DFT results

Sn2CGe (P-4m2) / PET-OMAD-S (machine-learned potential) / mean atomic volume: 22 Å3/atom
VTaO₄ (#166) / CHGNet 0.3.0 (machine-learned potential) / mean atomic volume: 10 Å3/atom
Cd₂SeTe (#156), +1.5% biaxial strain in the (0001) plane / PBEsol / mean atomic volume: 31 Å3/atom
Ti₃InN (#221), +1.5% uniaxial strain along [110] / vdW-DF-cx / mean atomic volume: 15 Å3/atom
WTiS₃Se (#156), at 3 GPa / GFN1-xTB (tight binding) / mean atomic volume: 16 Å3/atom
NbRuCo (Imma), -1% biaxial strain in the (100) plane / PBEsol / mean atomic volume: 14 Å3/atom
HfZr₂CN₂ (#5), C2 order with 56% unlike pairs / PET-OMAD-S (machine-learned potential) / mean atomic volume: 12 Å3/atom
CsNaPb₂F₆ (#146) / PBE / mean atomic volume: 21 Å3/atom